Q: What does DFT (r2SCAN) give for In5AlAs3Bi3 (space group P3m1, no. 156) (under uniaxial strain of -3% in the [11-20] direction)?
A: The average transverse strain is 0.861 %.

Q: What does DFT (r2SCAN) give for AuCu2SbS4 (space group I-42m, no. 121) (under uniaxial strain of +2% in the [001] direction)?
A: The average transverse strain is -0.812 %.